Calculated properties

P42/nmc-phase Hf₀.₅Zr₀.₅O₂ whose cation sites are 3.12% Co and whose O sites are 1.56% vacant, the vacancies compensating the dopant, cell and ions relaxed to zero stress, single Zr₁₆Hf₁₅CoO₆₃ SQS cell by GGA-PBEsol (remark: not checked against measurements; the cell is held, and may deform if free) => mean high-frequency relative permittivity 5.39
O-deficient, Fe-doped monoclinic Hf₀.₅Zr₀.₅O₂ (P21/c), 18.8% of cation sites holding Fe and 4.69% of O sites empty for charge neutrality, cell and ions relaxed to zero stress, single Hf₁₃Zr₁₃Fe₆O₆₁ SQS cell by GGA-PBEsol (remark: not checked against measurements; the gap is narrow, which makes responses unsure; an electronic state is unsure) => mean high-frequency relative permittivity 5.55
Al/V co-doped tetragonal HfO₂ (P42/nmc) with 3.12% Al and 3.12% V on the cation sites, cell and ions relaxed to zero stress, single Hf₃₀AlVO₆₄ SQS cell by r²SCAN (remark: not checked against measurements; the tetragonal cell is distorted, and is tetragonal only on average) => mean high-frequency relative permittivity 4.75
HfO₂ in the monoclinic P21/c phase, La substituting on 6.25% of cation sites and F on 3.12% of anion sites, cell and ions relaxed to zero stress, single Hf₃₀La₂O₆₂F₂ SQS cell by HSE (remark: not checked against measurements) => mean high-frequency relative permittivity 4.19
Ce-substituted HfO₂ with the tetragonal P42/nmc structure and an Ce cation fraction of 6.25%, lattice-matched to the polar phase's (111) plane under -3% biaxial strain, own minimum-energy orientation, cation disorder from a single Hf₃₀Ce₂O₆₄ SQS by GGA-PBEsol (remark: not checked against measurements; the tetragonal cell is distorted, and is tetragonal only on average) => mean high-frequency relative permittivity 5.16
Hf₀.₅Zr₀.₅O₂:(La,Ta) in the polar Pca2₁ phase, on 6.25% and 6.25% of cation sites respectively, cell and ions relaxed to zero stress, single Hf₁₄Zr₁₄La₂Ta₂O₆₄ SQS cell by HSE (remark: not checked against measurements) => mean high-frequency relative permittivity 4.58
polar Pca2₁ ZrO₂ with cation-site Sc and anion-site Cl fractions of 3.12% and 1.56% respectively, cell and ions relaxed to zero stress, single Zr₃₁ScO₆₃Cl SQS cell by LDA (remark: not checked against measurements) => mean high-frequency relative permittivity 5.52
tetragonal (P42/nmc) HfO2 with N on 3.12% of the anion sites and compensating vacancies on 1.56% of the O sites, clamped to the polar phase's (001) plane at +2% biaxial strain, in its own lowest orientation, Hf32O61N2 cell by LDA (remark: not checked against measurements; the tetragonal cell is distorted, and is tetragonal only on average) => mean high-frequency relative permittivity 5.20
P42/nmc-phase ZrO₂ whose cation sites are 6.25% Gd and whose O sites are 1.56% vacant, the vacancies compensating the dopant, lattice-matched to the polar phase's (001) plane under 0% biaxial strain, own minimum-energy orientation, cation disorder from a single Zr₃₀Gd₂O₆₃ SQS by LDA (remark: not checked against measurements) => mean high-frequency relative permittivity 5.48
ZrO₂ in the monoclinic P21/c phase, Ta substituting on 6.25% of cation sites and N on 3.12% of anion sites, cell and ions relaxed to zero stress, single Zr₃₀Ta₂O₆₂N₂ SQS cell by HSE (remark: not checked against measurements) => mean high-frequency relative permittivity 4.66
ZrO₂ in the monoclinic P21/c phase, Ga substituting on 12.5% of cation sites and F on 6.25% of anion sites, cell and ions relaxed to zero stress, single Zr₂₈Ga₄O₆₀F₄ SQS cell by LDA (remark: not checked against measurements) => mean high-frequency relative permittivity 5.04
tetragonal (P42/nmc) HfO2 with La on 3.12% of the cation sites, Sc on 3.12% of the cation sites and compensating vacancies on 1.56% of the O sites, stress-free, one quasi-random Hf30LaScO63 cell by LDA (remark: not checked against measurements; the tetragonal cell is distorted, and is tetragonal only on average) => mean high-frequency relative permittivity 5.16
monoclinic (P21/c) ZrO₂ with La on 6.25% and Ce on 3.12% of cation sites and compensating vacancies on 1.56% of O sites, cell and ions relaxed to zero stress, single Zr₂₉La₂CeO₆₃ SQS cell by HSE (remark: not checked against measurements) => mean high-frequency relative permittivity 4.51
La-doped polar orthorhombic HfO₂ (Pca2₁) with La on 6.25% of cation sites and charge-compensating vacancies on 1.56% of O sites, cell and ions relaxed to zero stress, single Hf₃₀La₂O₆₃ SQS cell by r²SCAN+rVV10 (remark: not checked against measurements) => mean high-frequency relative permittivity 4.71
Pb-doped polar orthorhombic HfO₂ (Pca2₁) with Pb on 6.25% of cation sites and charge-compensating vacancies on 3.12% of O sites, cell and ions relaxed to zero stress, single Hf₃₀Pb₂O₆₂ SQS cell by r²SCAN+rVV10 (remark: not checked against measurements) => mean high-frequency relative permittivity 4.87
Y,Si-codoped t-HfO₂ (P42/nmc) with 12.5% Y and 6.25% Si on the cation sublattice and 3.12% of O sites vacant for charge compensation, cell and ions relaxed to zero stress, single Hf₂₆Y₄Si₂O₆₂ SQS cell by r²SCAN (remark: not checked against measurements; the tetragonal cell is distorted, and is tetragonal only on average; the cell is held, and may deform if free) => mean high-frequency relative permittivity 4.49
P42/nmc-phase HfO₂ whose cation sites are 9.38% Co and whose O sites are 4.69% vacant, the vacancies compensating the dopant, cell and ions relaxed to zero stress, single Hf₂₉Co₃O₆₁ SQS cell by r²SCAN+rVV10 (remark: not checked against measurements; the tetragonal cell is distorted, and is tetragonal only on average) => mean high-frequency relative permittivity 4.72
P42/nmc-phase Hf₀.₅Zr₀.₅O₂ whose cation sites are 3.12% Ba and whose O sites are 1.56% vacant, the vacancies compensating the dopant, lattice-matched to the polar phase's (001) plane under +2% biaxial strain, own minimum-energy orientation, cation disorder from a single Zr₁₆Hf₁₅BaO₆₃ SQS by r²SCAN (remark: not checked against measurements; the tetragonal cell is distorted, and is tetragonal only on average) => mean high-frequency relative permittivity 4.76
polar orthorhombic (Pca21) Hf0.5Zr0.5O2 with Sc on 12.5% of the cation sites and Ta on 12.5% of the cation sites, stress-free, one quasi-random Hf12Zr12Sc4Ta4O64 cell by r²SCAN (remark: not checked against measurements) => mean high-frequency relative permittivity 4.95
tetragonal (P42/nmc) Hf0.5Zr0.5O2 with Ge on 6.25% of the cation sites, clamped to the polar phase's (001) plane at -1% biaxial strain, in its own lowest orientation, one quasi-random Hf15Zr15Ge2O64 cell by LDA (remark: not checked against measurements) => mean high-frequency relative permittivity 5.32
lanthanum and molybdenum co-doped ZrO₂, monoclinic P21/c polymorph, 6.25% and 3.12% of cation sites respectively, cell and ions relaxed to zero stress, single Zr₂₉La₂MoO₆₄ SQS cell by r²SCAN+rVV10 (remark: not checked against measurements) => mean high-frequency relative permittivity 5.00
O-deficient, Yb-doped monoclinic Hf₀.₅Zr₀.₅O₂ (P21/c), 6.25% of cation sites holding Yb and 1.56% of O sites empty for charge neutrality, cell and ions relaxed to zero stress, single Hf₁₅Zr₁₅Yb₂O₆₃ SQS cell by LDA (remark: not checked against measurements) => mean high-frequency relative permittivity 5.06
lanthanum and phosphorus co-doped Hf₀.₅Zr₀.₅O₂, monoclinic P21/c polymorph, 6.25% and 6.25% of cation sites respectively, cell and ions relaxed to zero stress, single Hf₁₄Zr₁₄La₂P₂O₆₄ SQS cell by r²SCAN+rVV10 (remark: not checked against measurements) => mean high-frequency relative permittivity 4.56
P42/nmc-phase HfO₂ whose cation sites are 12.5% In and whose O sites are 3.12% vacant, the vacancies compensating the dopant, cell and ions relaxed to zero stress, single Hf₂₈In₄O₆₂ SQS cell by LDA (remark: not checked against measurements; the tetragonal cell is distorted, and is tetragonal only on average; the cell is held, and may deform if free) => mean high-frequency relative permittivity 5.14